Calculations on a sheet of CdI2-type VBr2 (P-3m1) (2 layers) with HISS (remark: not the ground state) yield a net spin moment of 1.00 μB per atom.
With BEEF-vdW, we obtain for the (110) surface of Rh2ZnGe (P4/mmm) (6.4 Å film) (remark: doubtful: it includes the strain energy of another functional's geometry) a surface energy σ of 1.11 J/m².
With r2SCAN+D3(BJ), we obtain for Sr2SnO2S2 (C2/m) a formation energy of -2.23 eV atom⁻¹.
With hybrid DFT (HSE06), we obtain for a neutral missing Ge atom in BaPdGe₂ (R3̄m, no. 166) (52-atom supercell) an electronic density of states near the Fermi level (within about 0.4 eV) of 0.286 states/eV per atom.
With HISS, we obtain for the (100) facet of In₃GaAlSb₅ (Imm2, no. 44) (thickness t = 9.0 Å) a calculated lowest direct band-gap energy E_dir of 1.362 eV.
Calculations on Pd substituting for Te (6-fold site) in Te₄O₉ (R3̄, no. 148) (1 of 8 replaced) with DFT (r2SCAN) yield a cell spin magnetic moment of 2 μ_B and a largest atomic spin magnetic moment of 0.263 μ_B.
Calculations on the (100) surface of SrIrNiSb2 (P4/nmm) (11.4 Å film) with hybrid DFT (HSE06) yield a work function Φ of 4.05 eV.
Calculations on the (101) facet of Ti₃Ru₂Cu (P4/mmm, no. 123) (thickness t = 8.7 Å) with hybrid DFT (HSE06) (remark: doubtful: it includes the strain energy of another functional's geometry) yield a surface energy σ of 2.70 J/m².
Calculations on Mo₂O₂ICl₇ (P1, no. 1) with r2SCAN+rVV10 yield a mean nearest-neighbour (NN) separation for iodine of 2.660 Å.
Calculations on Pt₄Cu₃Al (C2/m, no. 12) with vdW-DF3-opt1 yield an electronic density of states near the Fermi level (within about 0.2 eV) of 0.374 states/eV per atom.
With DFT (LDA), we obtain for ordered MnSi₁.₅Ge₀.₅ (Amm2, no. 38) a cell volume per atom of 11.7 A^3/atom.
With SCAN+rVV10, we obtain for Si substituting for C in Hf₃NbCN₂ (I4mm, no. 107) (1 of 5 replaced) (remark: doubtful: it includes the strain energy of another functional's geometry) a substitution energy of 4.28 eV.
With OFR2, we obtain for IrRh₆Zn (P4/mmm, no. 123) an electronic density of states near the Fermi level (within about 0.4 eV) of 1.065 states/eV per atom.
Calculations on the (001) facet of Nb₄Au (C2/m, no. 12) (thickness t = 5.4 Å) with DFT (LDA) (remark: doubtful: it includes the strain energy of another functional's geometry) yield a surface energy σ of 2.48 J/m².
With DFT (r2SCAN), we obtain for La₂Ni₂Ag (P4/mbm, no. 127) an electronic density of states near the Fermi level (within about 0.2 eV) of 0.662 states/eV per atom.
Calculations on Pd substituting for Te in beta-TeO₃ (1 of 8 replaced) with DFT (PBEsol) yield a cell spin magnetic moment of 1.999 μ_B and a largest atomic spin magnetic moment of 0.351 μ_B.
Calculations on Li substituting for Pb (site 2 of 3) in Pb₃TiO₅ (P2₁, no. 4) (1 of 12 replaced) with r2SCAN+rVV10 (remark: doubtful: the result may have an error that comes from the set-up or the analysis) yield a largest atomic spin magnetic moment of 0.189 μ_B.
Calculations on neutral interstitial In in Sr₂In (P31m, no. 157) (27-atom supercell, Sr-rich conditions) with optB88-vdW (remark: doubtful: it includes the strain energy of another functional's geometry) yield an E_f of 0.21 eV.
With hybrid DFT (HSE06), we obtain for a neutral C vacancy in HgZnC4N4Se4 (P1) (28-atom cell, from the pure elements) an E_f of 2.11 eV.
Calculations on a neutral missing Zn atom (3-fold site) in Zn₂GeSiN₄ (Pm, no. 6) (32-atom supercell) with CAM-B3LYP yield a calculated largest energy gap near the Fermi level of 2.865 eV and a calculated occupied-unoccupied gap of 2.148 eV.
Calculations on the (112̄0) facet of Ni₃Fe (R3̄m, no. 166) (thickness t = 3.7 Å) with hybrid DFT (HSE06) (remark: doubtful: it includes the strain energy of another functional's geometry) yield a surface energy σ of 1.65 J/m².
With DFT (PBEsol), we obtain for Ge substituting for Si (next to 6 Fe, 1 Mn and 6 Si) in MnFe₃Si₄ (R3, no. 146) (1 of 16 replaced) a cell length a of 6.257 Å, a c-axis lattice parameter of 7.689 Å, a mean dopant–neighbour distance over the 13 closest atoms of 2.571 Å and a relative change in volume per atom of 0.781 %.
Calculations on a neutral missing Ag atom (site 4 of 4) in Ag₇Al (P1̄, no. 2) (24-atom supercell) with DFT (LDA) yield an electronic density of states near the Fermi level (within about 0.4 eV) of 0.286 states/eV per atom.
Calculations on a (112̄0)-oriented film of CoNiCu₃ (thickness: approx. 7 Å) with DFT (PBEsol) yield a calculated VBM–CBM gap of 0.00 eV.